First-principles data

With r2SCAN+rVV10, we obtain for the (001) surface of KTl3Se2 (C2/m) (remark: perhaps lowered by a distortion) a γ_surf of 0.25 J m⁻². Calculations on BaPtSi2 (Pmmn) with DFT-r2SCAN yield a computed band-gap energy of 0.00 eV. With DFT-r2SCAN, we obtain for YP3O9 (Cc) a bulk modulus K of 35 GPa. With r2SCAN with independent particles and HSE06's gap, at 589 nm, we obtain for Gd11Al20SbO48 (F222) (gap: HSE06, wavelength: 589, thickness: 500) a refractive index n at 589 nm (below the direct band gap) of 1.90 and a birefringence at 589 nm (if below the direct band gap) of 0.003. With DFT-r2SCAN, we obtain for yavapaiite-type BaGe(PO4)2 (C2/m) a bulk modulus K of 82 GPa. With DFT-r2SCAN, we obtain for LaIr2Al9 (I41/amd) a total magnetic moment per atom of 0.00 μB/atom. Calculations on Cu2CdO4 (I41/a) (gap: HSE06, wavelength: 589, thickness: 500) with r2SCAN with independent particles and HSE06's gap, at long wavelengths yield a n(0) (IPA) of 2.79 and a Δn(ω→0) in the IPA of 0.593. With DFT-r2SCAN, we obtain for Sr3Pd4P4 (Immm) a crystallographic density D_x of 6.17 g/cm³, an energy above the convex hull of competing phases of 31 meV per atom, a cohesive energy of 4.22 eV/atom and an electronic density of states at the Fermi level N(E_F) of 0.48 per eV per atom.